When Pt₂InAs (space group Pmn2₁, No. 31) is calculated with PET-OMAD-S (machine-learned potential) (remark: without LO-TO splitting), the maximum zone-center phonon frequency (no LO-TO splitting) is 237 1/cm. When the point defect Bi_Sn (site 2 of 2) in TiSn₂NbS₈ (space group P3m1, No. 156) (1 of 6 replaced) is calculated with PBE+D3(BJ), the ΔE_sub is 1.6 eV. We ran PET-OMat-S (machine-learned potential) on Zr₃WRu₂Si₃ (space group Amm2, No. 38) and found that its G_VRH is 90.17 GPa and its VRH Young's modulus is 232.4 GPa. When a sheet of In2TeSe (space group P3m1) (1 layer) is calculated with SevenNet-0+D3(BJ) (machine-learned potential), the formation energy per atom is -0.3 eV/atom. When the neutral point defect V_Ta (site 2 of 2) in LiAgTa₂O₆ (space group R3, No. 146) (40-atom supercell, referenced to the pure elements) is calculated with revPBE (remark: doubtful: it includes the strain energy of another functional's geometry), the defect formation energy is 13.6 eV. We ran WC+SOC on the (110) surface of zinc-blende GaAs (space group F-43m) (8.1 Å film) and found that its EA is 4.0 eV. As measured, it has an electron affinity of 4.07 eV (single crystal, (110) face, photoelectric threshold minus gap). When a two-dimensional crystal of Ga₂TeSe (space group R3m, No. 160) (2-layer slab) is calculated with PBE+D3(BJ) (remark: doubtful), the ionization potential is 5.5 eV. When the (110) surface plane of thortveitite-type Y₂Si₂O₇ (slab thickness = 16.1 Å) is calculated with HSE03, the EA is 1.7 eV. We ran rev-vdW-DF2 on a neutral Nb-on-W antisite in NbWS2Se2 (space group P-6m2) (24-atom cell, from the pure elements) and found that its defect formation energy is -1.1 eV. We ran MACE-MPA-0 (machine-learned potential) on the (110) surface of L10 PdNi (space group P4/mmm) (7.5 Å film) and found that its surface energy per unit area is 1.8 J/m². When Cd₂SSe (space group Pmn2₁, No. 31) is calculated with DFT-LDA, the V/N is 26 Å³/atom. When a (311) slab of Au (t ≈ 9 Å, outermost Au atoms replaced with Ag) is calculated with rev-vdW-DF2, the work function Φ is 4.7 eV. When the (112̄0) surface plane of Cs₂O (space group R3̄m, No. 166) (slab thickness = 8.5 Å) is calculated with HSE06@PBE, the ionization potential is 3.1 eV. When HgCd₂ZnO₄ (space group P3m1, No. 156) is calculated with r²SCAN (remark: doubtful: it includes the strain energy of another functional's geometry), the formation energy per atom is -1.0 eV/atom. We ran DFT-LDA on the point defect Sb_Ti in Ti₃Si₃N₈ (space group P6̄, No. 174) (1 of 6 replaced) (remark: doubtful: it includes the strain energy of another functional's geometry) and found that its ΔE_sub is 6.5 eV. When the (10-11) surface of corundum-type Ti2O3 (space group R-3c) (6.3 Å film) is calculated with GGA-PBEsol, the work function Φ is 3.8 eV. In the lab, Ti2O3 (R-3c) shows a work function of 3.9 eV (single crystal, (10-12) face, UHV cleaved).